First-principles data

[HSE] Ni2PtW [I-4m2], neutral W-on-Ni antisite (site 2 of 2), 36-atom cell: density of states within about 0.4 eV of the Fermi level = 0.483 states/eV per atom
[TASK] Mn2IrCo2CuAl2 [P-4m2]: density of states within about 0.4 eV of the Fermi level = 0.324 states/eV per atom, spin polarisation near the Fermi level = 9.08 %, largest spin moment on one atom = 3.795 μB
[GGA-PBEsol] BiRuAs [P2_1/c]: density of states within about 0.4 eV of the Fermi level = 0.648 states/eV per atom
[AM05] ZnPdPt2Mg4 [C2/m]: density of states within about 0.4 eV of the Fermi level = 0.335 states/eV per atom
[r2SCAN+SOC] SnHf3N2 [P6_3/mmc], neutral vacancy on the Hf sublattice (6-fold site), 36-atom cell: density of states within about 0.4 eV of the Fermi level = 0.289 states/eV per atom
[DFT-LDA] Y4Se3O2 [C2/m], S substituting for Se (6-fold site), 1 in 9: density of states within about 0.4 eV of the Fermi level = 0.324 states/eV per atom
[EV93] Sc8Te [P-62m], neutral B interstitial, 27-atom cell: density of states within about 0.4 eV of the Fermi level = 1.112 states/eV per atom
[r2SCAN+SOC] BaSi6 [Cmcm], neutral B interstitial, 28-atom cell: density of states within about 0.4 eV of the Fermi level = 0.304 states/eV per atom
[GGA-PBEsol] NiRh4Ru [Pm]: density of states within about 0.4 eV of the Fermi level = 1.500 states/eV per atom, spin polarisation near the Fermi level = -2.40 %, largest spin moment on one atom = 0.363 μB
[DFT-LDA] L12 Ru3Nb: density of states within about 0.4 eV of the Fermi level = 1.116 states/eV per atom
[r2SCAN+SOC] Ga2Ni5Sb [I4/mmm], neutral vacancy on the Sb sublattice, 32-atom cell: density of states within about 0.4 eV of the Fermi level = 0.656 states/eV per atom
[rev-vdW-DF2] Mo2Ir3B5 [Imm2], neutral C interstitial, 50-atom cell: density of states within about 0.4 eV of the Fermi level = 0.406 states/eV per atom
[r²SCAN] NbCo2Ge2 [I4/mmm]: density of states within about 0.4 eV of the Fermi level = 0.632 states/eV per atom, shear modulus (Hill average) = 80.82 GPa, Young's modulus (Hill average) = 212.9 GPa, Poisson's ratio (Hill average) = 0.317, longitudinal speed of sound in a polycrystal = 5.913 km/s, transverse speed of sound in a polycrystal = 3.059 km/s
[r²SCAN] Zn3AuSr4 [Pmm2], Ni at the Au position, 1 in 4: density of states within about 0.4 eV of the Fermi level = 0.733 states/eV per atom
[r²SCAN] Zn3Ag2Rh [P4/mmm]: density of states within about 0.4 eV of the Fermi level = 0.245 states/eV per atom, shear modulus (Hill average) = 45.47 GPa, Young's modulus (Hill average) = 121.2 GPa, elastic constant C11 = 171.1 GPa, elastic constant C12 = 100.9 GPa, elastic constant C13 = 104.4 GPa
[r²SCAN] r-Al2Ti, Bi at the Ti position, 1 in 8: density of states within about 0.4 eV of the Fermi level = 0.491 states/eV per atom
[HSE] Au [Fm-3m], W substituting for Au, 1 in 27: density of states within about 0.4 eV of the Fermi level = 0.366 states/eV per atom
[r²SCAN] SrPdRhGe2 [P4/nmm], neutral N interstitial, 30-atom cell: density of states within about 0.4 eV of the Fermi level = 0.368 states/eV per atom
[HSE] Ga2ZnMn [P4/mmm], Fe at the Mn position, 1 in 8: density of states within about 0.4 eV of the Fermi level = 0.221 states/eV per atom, spin polarisation near the Fermi level = 2.09 %, net spin moment of the cell = 0.887 μB, largest spin moment on one atom = 4.154 μB
[HSE] Zr2HfN [Immm]: density of states within about 0.4 eV of the Fermi level = 0.390 states/eV per atom
[rSCAN] CoFeN2 [P-4m2]: density of states within about 0.4 eV of the Fermi level = 0.601 states/eV per atom
[N12] Hf4Zr3N7 [C2/m], neutral N vacancy (site 4 of 4), 42-atom cell: density of states within about 0.4 eV of the Fermi level = 0.346 states/eV per atom
[GGA-PBEsol] Ca2Au3Sn2 [C2/m], neutral Sn vacancy (13-fold site), 42-atom cell: density of states within about 0.4 eV of the Fermi level = 0.335 states/eV per atom
[GGA-PBEsol] PbAlLaGe [P3m1]: density of states within about 0.4 eV of the Fermi level = 0.483 states/eV per atom, highest zone-centre vibration of the computed cell = 281.2 cm⁻¹, energy of mixing from LaAlGe2 and LaAlPb2 in the P-3m1 structure = 55.77 meV/atom
[HSE] ordered In0.2Ga0.8As0.4Sb0.6 [R3m]: density of states within about 0.4 eV of the Fermi level = 0.024 states/eV per atom
[GGA-PBEsol] Y3RhPd2In2Sn [Cm], neutral Y-on-In antisite, 27-atom cell: density of states within about 0.4 eV of the Fermi level = 0.599 states/eV per atom
[AM05] InNaGe [F-43m], Mg at the Na position, 1 in 8: density of states within about 0.4 eV of the Fermi level = 0.175 states/eV per atom
[r²SCAN] ordered Zr0.625Ti0.375N [P4/mmm], W at the Zr position (site 1 of 3), 10% W: density of states within about 0.4 eV of the Fermi level = 0.388 states/eV per atom
[GGA-PBEsol] TiWMo2Si8 [P4/mmm]: density of states within about 0.4 eV of the Fermi level = 0.230 states/eV per atom
[HSE] PdNF [P-1], neutral vacancy on the F sublattice, 36-atom cell: density of states within about 0.4 eV of the Fermi level = 0.153 states/eV per atom
[HISS] Al3Ni2Pt [Pmmm], In at the Al position (next to 6 Al, 6 Ni and 2 Pt), 1 in 12: density of states within about 0.4 eV of the Fermi level = 0.271 states/eV per atom
[AM05] Ni3Mo [P6_3/mmc], Re at the Mo position, 1 in 6: density of states within about 0.4 eV of the Fermi level = 1.130 states/eV per atom